Computed values

According to PBEsol on HSE06 geometries, interstitial H (charge 0; spin moment 1 μB; 0.3 Å into the amorphous SiO2 from the interface at the C face (000-1) of 4H-SiC; nearest its centre are H at 0.0 Å, C at 1.1 Å and O at 2.2 Å) in a stack of SiO2 on polar 4H-SiC surfaces (remark: atoms' shifts narrowly missed their lab check; one small model of the interface) has an initial-state O 1s BE with the defect minus that without it, for one atom 2.7 Å from the defect center of 0.06 eV, an initial-state Si 2p BE with the defect minus that without it, for one atom 3.2 Å from the defect center of 0.05 eV, a defect-induced ΔEB(C 1s) (initial state, averaged over 2 atoms 3.2 Å from the defect center, lower of 2 distinct values there) of -0.03 eV, a defect-induced C 1s XPS binding energy shift in the initial-state approximation for the one atom of the higher-valued of 2 types located 3.2 Å from the center of the defect of 0.11 eV, an initial-state contribution to the defect-induced C 1s binding-energy shift ΔEB of an individual atom 3.3 Å from the defect center (algebraically lower of 2 distinct shifts at that distance) of -0.09 eV and a defect-induced C 1s XPS binding energy shift in the initial-state approximation for the one atom of the higher-valued of 2 types located 3.3 Å from the center of the defect of 0.01 eV. According to PBEsol on HSE06 geometries, interstitial H (charge +1; 5.7 Å into the amorphous SiO2 from the interface; nearest its centre are H at 0.0 Å, O at 1.0 Å and O at 1.9 Å) in a stack of a-HfO2 on a-SiO2 (remark: atoms' shifts narrowly missed their lab check; one small model of the interface) has an average initial-state O 1s BE shift due to the defect for 3 atoms 3.0 Å from its center of 0.81 eV, an initial-state Si 2p BE with the defect minus that without it, for one atom 3.0 Å from the defect center of 0.80 eV, an initial-state O 1s BE with the defect minus that without it, for one atom 3.1 Å from the defect center of 1.14 eV, an initial-state Si 2p BE with the defect minus that without it, for one atom 3.2 Å from the defect center of 0.78 eV, an initial-state contribution to the defect-induced O 1s binding-energy shift ΔEB of an individual atom 3.2 Å from the defect center (algebraically lower of 2 distinct shifts at that distance) of 0.53 eV and a defect-induced O 1s XPS binding energy shift in the initial-state approximation for the one atom of the higher-valued of 2 types located 3.2 Å from the center of the defect of 1.16 eV. At the PBEsol on HSE06 geometries level, a Si dangling bond (backed by three Si, a centre of the Pb family) (charge -1; 0.4 Å into the Si from the interface; nearest its centre are Si at 0.0 Å, Si at 2.3 Å and Si at 2.3 Å) in a stack of crystalline Si(110) with a nitrided SiO2 overlayer (remark: atoms' shifts narrowly missed their lab check; one small model of the interface) shows an initial-state O 1s BE with the defect minus that without it, for one atom 3.6 Å from the defect center of -0.33 eV, an average initial-state Si 2p BE shift due to the defect for 3 atoms 3.8 Å from its center of -0.37 eV, an initial-state O 1s BE with the defect minus that without it, for one atom 3.9 Å from the defect center of -0.41 eV, an initial-state Si 2p BE with the defect minus that without it, for one atom 4.0 Å from the defect center of -0.38 eV, an average initial-state O 1s BE shift due to the defect for 3 atoms 4.1 Å from its center of -0.32 eV and an average initial-state Si 2p BE shift due to the defect for 2 atoms 4.1 Å from its center of -0.41 eV.